[r2SCAN] cubic LuMg₂ intermetallic (space group Fd3̄m): magnetic moment per atom = 0.00 μB/atom
[r2SCAN] orthorhombic HfTa₆Mo₅ intermetallic (space group Immm): magnetic moment per atom = 0.00 μB/atom
[r2SCAN] Cu3As (space group Pm-3m), (111) surface: surface energy = 0.91 J/m²
[rev-vdW-DF2] Y3C (space group C2/m): volume per atom = 24.9 Å³/atom
[r2SCAN] orthorhombic YGe₃ (yttrium germanide) (space group Cmcm), (041) slab: vacuum work function = 4.30 eV
[r2SCAN] trigonal AlGeO₃ (space group P3̄1m), gap: HSE06, wavelength: 193, thickness: 500: calculated Kane energy EP of the lowest direct interband transition = 3.69 eV
[r2SCAN] orthorhombic Ca₃AgSn₃ intermetallic (space group Imm2): magnetic moment per atom = 0.00 μB/atom
[r2SCAN] SiNCl (space group Pca21): static dielectric constant ε0 = 4.3
[r2SCAN] Rb2SiS3 (space group C2/m): magnetic moment per atom = 0.00 μB/atom
[PBEsol with the coupling to phonons] orthorhombic Mg₆Rh₅Au intermetallic (space group Cmmm): electronic specific heat coefficient γ = 14.35 mJ/(mol K²)
[G0W0 from r2SCAN] CaMg2P2 (space group P-3m1): Nv*K* (holes, G_0W_0) = 1.5, minimum directional hole effective mass (G₀W₀) = 0.24 m_e, maximum directional hole effective mass (G₀W₀) = 1.27 m_e, assured hole complexity factor (G0W0) = 1.5, assured G0W0 hole DOS effective mass = 0.68 m_e
[r2SCAN] half-Heusler TiPtGe (space group F4̄3m): lattice thermal conductivity κa at 300 K from r2SCAN BTE calculations = 27.06 W/mK, lattice contribution to the thermal conductivity along b at 300 K (Boltzmann transport, r2SCAN meta-GGA) = 27.06 W/mK, lattice thermal conductivity along the c axis at 300 K (BTE, r2SCAN) = 27.06 W/mK, Λ50 at 300 K (phonon BTE, r2SCAN) = 168.0 nm, mean κ_lat at 300 K with no phonon–isotope scattering (r2SCAN phonon BTE) = 27.96 W/mK, τ_4ph⁻¹/τ_tot⁻¹ for heat-carrying modes (r2SCAN-BTE, T = 300 K) = 3.0 %
[r2SCAN+rVV10] tetragonal InSe (indium selenide) (space group I4/mmm) (remark: only rough, in a semimetal): plasma frequency anisotropy ωp,mid/ωp,max along the principal axes = 0.70
[r2SCAN] orthorhombic Mn₆Co₅Ga intermetallic (space group Cmmm): K0 = 152 GPa
[r2SCAN] monoclinic Fe₈Co₂Ga intermetallic (space group C2/m), (401̄) slab: vacuum work function = 3.98 eV
[r2SCAN] orthorhombic Y₂CdPb₃ intermetallic (space group Cmmm): K0 = 57 GPa
[r2SCAN+rVV10] orthorhombic Sc₅Sb₄Te(105) surface (space group Immm): surface energy = 0.69 J/m²
[r2SCAN] cubic Co₈N (cobalt nitride) (space group Fm3̄m): mass per unit volume = 8.75 g/cc, formation energy with respect to competing phases = 86 meV per atom, cohesion energy = 4.65 eV per atom, DOS at the Fermi level = 0.77 per eV per atom
[r2SCAN+D4] orthorhombic AgPS (space group Pnma): formation energy per atom = -0.16 eV per atom
[r2SCAN] SrGa4O7 (space group C2/c), (111) surface: surface energy = 1.03 J/m²
[Boltzmann equation in r2SCAN] Mg3ZnTe4 (space group I-42m): fractional contribution of intermode tunnelling to κph at T = 300 K from the phonon Boltzmann equation in r2SCAN = 0.76 %, lattice thermal conductivity anisotropy ratio κ_max/κ_min at 300 K (BTE, r2SCAN) = 1.05, minimum over directions of the r2SCAN lattice thermal conductivity (LTC) at 300 K = 11.84 W/mK, mean relative spectral width of the phonon modes at 300 K from Boltzmann transport theory at the r²SCAN level = 0.96 %, BTE-calculated mean phonon thermal conductivity κph at 300 K using the r²SCAN functional = 12.25 W/mK
[r2SCAN] tetragonal Cs₅Te₃ (cesium telluride) (space group I4/m): mass per unit volume = 4.37 g/cc, formation energy with respect to competing phases = -7 meV per atom, cohesion energy = 2.49 eV per atom
[r2SCAN+rVV10] monoclinic Zn₃TeSe₂ (space group Cc): lattice thermal conductivity along the most conductive direction at 300 K (BTE, r2SCAN) = 11.87 W/mK
[r2SCAN] monoclinic AgHgS (silver mercury sulfide) (space group C2/m), (110) slab: surface energy = 0.27 J/m²